DFT results

SrRhGe3 (I4mm), (100) surface, 6.6 Å film by DFT-HSE06 => work function 3.74 eV
Rh$_{3}$MnZr$_{4}$ (P4/mmm), (1 1 0) surface plane, 4.6 Å film by DFT-HSE06 => work function 3.65 eV
ZrYN$_{2}$ (P4/mmm), (1 1 0) surface plane, 9.4 Å film by DFT-PBEsol (remark: doubtful) => work function 2.00 eV
Zr3Au (P4/mmm), (110) surface, 11.3 Å film by DFT-PBEsol => work function 3.93 eV
GaNiPdMn (I-4m2), (1 0 0) surface plane, 9.5 Å film by MGGAC => work function 4.41 eV
La$_{6}$GeSe$_{5}$ (C2/m), (0 1 0) surface plane, 6.4 Å film by DFT-PBEsol => work function 2.54 eV
NiNb$_{2}$ (I4/mcm), (1 0 0) surface plane, 9.2 Å film by DFT-PBEsol => work function 3.77 eV
SnIn (P-6m2), (11-20) surface plane, 4.9 Å film by DFT-PBEsol (remark: doubtful: the cells may differ in a second way, such as a distortion that only some of them made, so their differences needn't come from the stated change) => work function 3.98 eV
ZnRh$_{5}$Mg$_{4}$ (P4/mmm), (1 1 0) surface plane, 4.3 Å film by DFT-HSE06 => work function 4.04 eV
Zn$_{4}$Th (I4/mmm), (1 0 0) surface plane, 6.3 Å film by r2SCAN+SOC => work function 4.02 eV
Zr6Zn5In (Immm), (001) surface, 13.1 Å film by DFT-r2SCAN => work function 3.96 eV
MnCr$_{5}$Ta$_{6}$ (Immm), (0 0 1) surface plane, 19.4 Å film by DFT-HSE06 => work function 4.89 eV
PtTe$_{5}$ (P2/m), (1 0 0) surface plane, 15.3 Å film by DFT-HSE06 => work function 5.06 eV
YScGe2 (Pmc21), (010) surface, 11.1 Å film by DFT-HSE06 => work function 3.51 eV
Sn$_{2}$AuPd$_{8}$ (C2/m), (1 1 0) surface plane, 7.8 Å film by DFT-r2SCAN => work function 4.53 eV
SnAu (Pnma), (1 0 0) surface plane, 4.3 Å film by HISS => work function 4.49 eV
Ni$_{2}$PdCo (P4/mmm), (1 1 0) surface plane, 9.1 Å film by PBEsol+SOC => work function 4.96 eV
Ag$_{6}$Pd$_{2}$Mg (C2/m), (0 0 1) surface plane, 18.0 Å film by r2SCAN-L => work function 4.27 eV
AlFe$_{2}$ (I4$_{1}$/amd), (1 1 0) surface plane, 3.8 Å film by r2SCAN+rVV10 => work function 4.14 eV
VTiTa$_{3}$C$_{5}$ (I4mm), (1 1 0) surface plane, 8.7 Å film by DFT-PBEsol => work function 3.78 eV
HfPd6Zn5 (Cmmm), (010) surface, 12.0 Å film by DFT-HSE06 => work function 4.27 eV
Nb$_{11}$Ta, (001)-oriented slab, about 15 Å thick, with Cr for the outermost Nb by HSEsol (remark: doubtful) => work function 3.92 eV
InAgCa$_{2}$, (100)-oriented slab, about 10 Å thick ({110} on the underlying cubic axes) by DFT-r2SCAN => work function 3.12 eV
Pd$_{2}$Ti, (001)-oriented slab, about 9 Å thick, with Au for the outermost Pd by DFT-r2SCAN => work function 5.08 eV
NiCo$_{4}$ (Immm), (0 0 1) surface plane, 6.1 Å film by PBEsol+SOC => work function 4.55 eV
In$_{3}$AuTi$_{4}$ (P4/mmm), (1 1 0) surface plane, 6.2 Å film by DFT-r2SCAN => work function 4.19 eV
LaCu2GaGe (P4/nmm), (100) surface, 4.2 Å film by r2SCAN+SOC => work function 3.89 eV
Ni$_{2}$IrSb$_{6}$ (P-31m), (10-11) surface plane, 11.3 Å film by HISS => work function 4.90 eV
Ti$_{2}$Sr$_{3}$O$_{6}$ (I4/mmm), (1 0 1) surface plane, 7.6 Å film by DFT-HSE06 => work function 2.00 eV
Ca2Cu4SiGe (P-3m1), (10-10) surface, 7.1 Å film by DFT-PBEsol => work function 3.47 eV
Au4CuGa (Cmmm), (010) surface, 10.9 Å film by DFT-HSE06 => work function 4.91 eV
B2 ScIr (Pm-3m), (110) surface, 9.0 Å film by DFT-PBEsol (remark: doubtful) => work function 4.29 eV